Calculated properties

PBE0-D3(BJ)//ωB97X-D3(BJ) run on gaseous Ta(NMe2), name: (dimethylamido)tantalum (remark: not checked against measurements; a ground state's spin is unsure) finished: AIE = 6.35 eV
r2SCAN-D4//ωB97X-D3(BJ) run on gaseous CHI3, name: triiodomethane (remark: not checked against measurements) finished: adiabatic ionisation energy to the rearranged cation = 8.86 eV, VEA = 1.20 eV, EA_adiab = 1.86 eV, vertical electron detachment energy of the anion = 2.52 eV
PBE0-D3(BJ)//ωB97X-D3(BJ) run on gaseous CuCp(SMe2), name: (cyclopentadienyl)(dimethyl sulfide)copper (remark: not checked against measurements) finished: AIE = 6.73 eV, EA (adiabatic, anion made up of loosely associated fragments) = 0.11 eV
ωB97M-V//ωB97X-D3(BJ) run on gaseous HfH(vinyl)2, name: hydridodivinylhafnium (remark: not checked against measurements) finished: AIE = 6.12 eV
PBE0-D3(BJ)//ωB97X-D3(BJ) run on gaseous AsHBr2, name: dibromoarsine (remark: not checked against measurements) finished: AIE = 9.54 eV, VEA = 0.46 eV, EA_adiab = 1.94 eV, vertical electron detachment energy of the anion = 3.77 eV
r2SCAN-D4//ωB97X-D3(BJ) run on gaseous RuBr2(CO)2, name: dibromodicarbonylruthenium (remark: not checked against measurements; a ground state's spin is unsure) finished: AIE = 8.95 eV
B2GP-PLYP-D3(BJ)//ωB97X-D3(BJ) run on gaseous Zn(OMe), name: methoxozinc (remark: not checked against measurements; the ion is at best metastable) finished: AIE = 8.36 eV
PBE0-D3(BJ)//ωB97X-D3(BJ) run on gaseous MoF5(NHtBu), name: (tert-butylamido)pentafluoromolybdenum (remark: not checked against measurements; the ion is at best metastable) finished: AIE = 9.36 eV